## single gas-phase pair of neutral F and I atoms, lowest-lying state found, unrestricted orbitals
scalar-relativistic r²SCAN results
S² expectation value at an internuclear distance of 1.1 Å: 0.00
S² expectation value at an internuclear distance of 1.2 Å: 0.00
S² expectation value at an internuclear distance of 1.3 Å: 0.00
S² expectation value at an internuclear distance of 1.4 Å: 0.00
S² expectation value at an internuclear distance of 1.5 Å: 0.00
S² expectation value at an internuclear distance of 1.6 Å: 0.00

## single gas-phase pair of neutral Pd and Ta atoms, lowest-lying state found, unrestricted orbitals
scalar-relativistic r²SCAN results
S² expectation value at an internuclear distance of 0.9 Å: 3.82
S² expectation value at an internuclear distance of 1 Å: 3.81
S² expectation value at an internuclear distance of 1.1 Å: 3.80
S² expectation value at an internuclear distance of 1.2 Å: 3.76
S² expectation value at an internuclear distance of 1.3 Å: 3.76
S² expectation value at an internuclear distance of 1.4 Å: 3.76

## single gas-phase pair of neutral Hg and Tl atoms, lowest-lying state found, unrestricted orbitals
scalar-relativistic r²SCAN results
S² expectation value at an internuclear distance of 1 Å: 0.75
S² expectation value at an internuclear distance of 1.1 Å: 0.76
S² expectation value at an internuclear distance of 1.2 Å: 0.76
S² expectation value at an internuclear distance of 1.3 Å: 3.76
S² expectation value at an internuclear distance of 1.4 Å: 3.76
S² expectation value at an internuclear distance of 1.5 Å: 3.76

## single gas-phase pair of neutral Ti and Sb atoms, lowest-lying state found, unrestricted orbitals
scalar-relativistic r²SCAN results
S² expectation value at an internuclear distance of 2 Å: 0.79
S² expectation value at an internuclear distance of 2.2 Å: 1.02
S² expectation value at an internuclear distance of 2.4 Å: 1.59

## single gas-phase pair of neutral Ti and Mo atoms, lowest-lying state found, unrestricted orbitals
scalar-relativistic r²SCAN results
S² expectation value at an internuclear distance of 0.25 Å: 2.03
S² expectation value at an internuclear distance of 0.3 Å: 2.03
S² expectation value at an internuclear distance of 0.35 Å: 6.01
S² expectation value at an internuclear distance of 0.4 Å: 6.01
S² expectation value at an internuclear distance of 0.45 Å: 2.01
S² expectation value at an internuclear distance of 0.5 Å: 0.00

## single gas-phase pair of neutral Nb and Mo atoms, lowest-lying state found, unrestricted orbitals
scalar-relativistic r²SCAN results
S² expectation value at an internuclear distance of 0.7 Å: 0.76
S² expectation value at an internuclear distance of 0.8 Å: 0.76
S² expectation value at an internuclear distance of 0.9 Å: 0.76
S² expectation value at an internuclear distance of 1 Å: 0.75
S² expectation value at an internuclear distance of 1.1 Å: 0.75
S² expectation value at an internuclear distance of 1.2 Å: 0.75

## single gas-phase pair of neutral Fe and Ba atoms, lowest-lying state found, unrestricted orbitals
scalar-relativistic r²SCAN results
S² expectation value at an internuclear distance of 2.2 Å: 2.44

## single gas-phase pair of neutral Cu and Lu atoms, lowest-lying state found, unrestricted orbitals
scalar-relativistic r²SCAN results
S² expectation value at an internuclear distance of 0.35 Å: 6.01
S² expectation value at an internuclear distance of 0.4 Å: 6.20
S² expectation value at an internuclear distance of 0.45 Å: 6.05
S² expectation value at an internuclear distance of 0.5 Å: 6.02
S² expectation value at an internuclear distance of 0.6 Å: 6.00
S² expectation value at an internuclear distance of 0.7 Å: 6.00

## single gas-phase pair of neutral Zn and Te atoms, lowest-lying state found, unrestricted orbitals
scalar-relativistic r²SCAN results
S² expectation value at an internuclear distance of 0.7 Å: 2.00
S² expectation value at an internuclear distance of 0.8 Å: 0.00
S² expectation value at an internuclear distance of 0.9 Å: 0.00
S² expectation value at an internuclear distance of 1 Å: 0.00
S² expectation value at an internuclear distance of 1.1 Å: 0.00
S² expectation value at an internuclear distance of 1.2 Å: 0.00

## single gas-phase pair of neutral Ca and Sn atoms, lowest-lying state found, unrestricted orbitals
scalar-relativistic r²SCAN results
S² expectation value at an internuclear distance of 0.6 Å: 6.01
S² expectation value at an internuclear distance of 0.7 Å: 6.01
S² expectation value at an internuclear distance of 0.8 Å: 6.01
S² expectation value at an internuclear distance of 0.9 Å: 6.02
S² expectation value at an internuclear distance of 1 Å: 2.01
S² expectation value at an internuclear distance of 1.1 Å: 2.01

## single gas-phase pair of neutral Tc and Cs atoms, lowest-lying state found, unrestricted orbitals
scalar-relativistic r²SCAN results
S² expectation value at an internuclear distance of 1.4 Å: 2.01
S² expectation value at an internuclear distance of 1.5 Å: 2.01
S² expectation value at an internuclear distance of 1.6 Å: 2.01
S² expectation value at an internuclear distance of 1.8 Å: 1.00
S² expectation value at an internuclear distance of 2 Å: 1.00
S² expectation value at an internuclear distance of 2.2 Å: 2.26

## single gas-phase pair of neutral Mg and Tl atoms, lowest-lying state found, unrestricted orbitals
scalar-relativistic r²SCAN results
S² expectation value at an internuclear distance of 1.2 Å: 3.75
S² expectation value at an internuclear distance of 1.3 Å: 3.75
S² expectation value at an internuclear distance of 1.4 Å: 3.75
S² expectation value at an internuclear distance of 1.5 Å: 3.76
S² expectation value at an internuclear distance of 1.6 Å: 3.76
S² expectation value at an internuclear distance of 1.8 Å: 3.76

## single gas-phase pair of neutral Li and Cs atoms, lowest-lying state found, unrestricted orbitals
scalar-relativistic r²SCAN results
S² expectation value at an internuclear distance of 0.35 Å: 2.00
S² expectation value at an internuclear distance of 0.4 Å: 2.00
S² expectation value at an internuclear distance of 0.45 Å: 0.00
S² expectation value at an internuclear distance of 0.5 Å: 0.19
S² expectation value at an internuclear distance of 0.6 Å: 2.00
S² expectation value at an internuclear distance of 0.7 Å: 2.01

## single gas-phase pair of neutral Ar and Rb atoms, lowest-lying state found, unrestricted orbitals
scalar-relativistic r²SCAN results
S² expectation value at an internuclear distance of 0.5 Å: 0.75
S² expectation value at an internuclear distance of 0.6 Å: 0.75
S² expectation value at an internuclear distance of 0.7 Å: 0.75
S² expectation value at an internuclear distance of 0.8 Å: 0.75
S² expectation value at an internuclear distance of 0.9 Å: 0.75
S² expectation value at an internuclear distance of 1 Å: 3.75

## an isolated pair of neutral I and Ta atoms, lowest electronic state found, spin-unrestricted
scalar-relativistic r²SCAN results
S² expectation value at an internuclear distance of 0.9 Å: 0.00
S² expectation value at an internuclear distance of 1 Å: 0.00
S² expectation value at an internuclear distance of 1.1 Å: 0.00
S² expectation value at an internuclear distance of 1.2 Å: 0.00
S² expectation value at an internuclear distance of 1.3 Å: 0.00
S² expectation value at an internuclear distance of 1.4 Å: 2.01

## single gas-phase pair of neutral B and Mn atoms, lowest-lying state found, unrestricted orbitals
scalar-relativistic r²SCAN results
S² expectation value at an internuclear distance of 0.1 Å: 0.00
S² expectation value at an internuclear distance of 0.125 Å: 0.00
S² expectation value at an internuclear distance of 0.15 Å: 0.00
S² expectation value at an internuclear distance of 0.2 Å: 0.00
S² expectation value at an internuclear distance of 0.25 Å: 0.00
S² expectation value at an internuclear distance of 0.3 Å: 0.00